{"formula": "potassium tetrafluoroindate (KInF4)", "sg": "Pnma, #62", "xc": "r²SCAN", "field gradient Vzz (In) [×10²¹ V/m²]": -11.6, "field gradient's asymmetry (In)": 0.03, "quadrupole coupling size (In) [MHz]": 217, "highest NQR line (In) [MHz]": 36.2}